First-principles data

- RuZnSn4 (I4/mcm): r²SCAN bulk resistivity times mean free path along the axis where the product is largest 66.7 ×10⁻¹⁶ Ω m²
- monoclinic silver aluminum telluride (AgAl5Te8) (C2, No. 5): r2SCAN+rVV10 G-modulus 19.3 GPa, modulus of elasticity in tension 49.0 GPa, Poisson coefficient 0.27, calculated density 4.82 g/cc, bulk modulus (K) 35.2 GPa, universal anisotropy index A^U 0.81
- tetragonal Ca2Mn2As2N (I4/mmm, No. 139): r²SCAN elastic modulus c11 156 GPa, elastic modulus c12 65.6 GPa, elastic modulus c13 25.9 GPa, elastic modulus c33 138 GPa, elastic modulus c44 30.8 GPa, elastic modulus c66 80.2 GPa
- CaPdF4 (I-4m2): r²SCAN valence-band hole effective mass within the ab plane 6.0 m₀, c-axis hole effective mass 4.4 m₀